Compound, Symmetry, System, Theory, Remark, Result
Zn3InGaO6, R3m, "+3% uniaxial strain along [0001], other dimensions held", PET-MAD-S 1.6 (machine-learned potential), -, E_strained − E_unstrained 8.451 meV/atom; tension-positive uniaxial stress 7.475 GPa
ReO3-type aluminium fluoride, -, -2% biaxial strain in the (001) plane, LDA, -, E_strained − E_unstrained 11.43 meV/atom; average of the two in-plane principal stresses (tension taken as positive) -8.316 GPa
Ag7 Cu5 Sb1 Sn3, #25, +3.38% shear strain between [001] and [010], SevenNet-l3i5 (machine-learned potential), -, E_strained − E_unstrained 0.369 meV/atom; σ_shear 0.162 GPa
Pt2AgCu5, Cmmm, +0.75% biaxial strain in the (010) plane, PBE, -, E_strained − E_unstrained 0.584 meV/atom; average of the two in-plane principal stresses (tension taken as positive) 1.018 GPa
Hg2Cd2S3Se, P3m1, -1% biaxial strain in the (11-20) plane, SevenNet-0 (machine-learned potential), -, E_strained − E_unstrained 1.011 meV/atom; average of the two in-plane principal stresses (tension taken as positive) -0.580 GPa
Ge3 N8 Si2 Sn1, #6, +0.5% biaxial strain in the (001) plane, PET-OMat-S (machine-learned potential), -, E_strained − E_unstrained 0.497 meV/atom; average of the two in-plane principal stresses (tension taken as positive) 1.289 GPa
TaSi3C4, P3m1, -1.5% uniaxial strain along [11-20], PET-MAD-S 1.6 (machine-learned potential), -, E_strained − E_unstrained 3.156 meV/atom; tension-positive uniaxial stress -6.045 GPa
Al4P3As, Amm2, "-3.6% biaxial strain in the (001) plane, other dimensions held", LDA, -, E_strained − E_unstrained 35.21 meV/atom; average of the two in-plane principal stresses (tension taken as positive) -8.032 GPa
Mg1 O6 Si2 Zn1, #8, +2% uniaxial strain along [010], PET-OMat-S (machine-learned potential), -, E_strained − E_unstrained 3.922 meV/atom; tension-positive uniaxial stress 5.781 GPa
lutetium oxyorthosilicate (Lu2SiO5), #14, -1.5% biaxial strain in the (001) plane, PBE, doubtful, E_strained − E_unstrained 5.739 meV/atom
GeSi7, I-42m, -1% biaxial strain in the (001) plane, Tersoff (force field), -, E_strained − E_unstrained 1.822 meV/atom; average of the two in-plane principal stresses (tension taken as positive) -1.447 GPa
In1 N2 Sc1, #25, -1.5% biaxial strain in the (001) plane, PBEsol, -, E_strained − E_unstrained 7.251 meV/atom; average of the two in-plane principal stresses (tension taken as positive) -6.390 GPa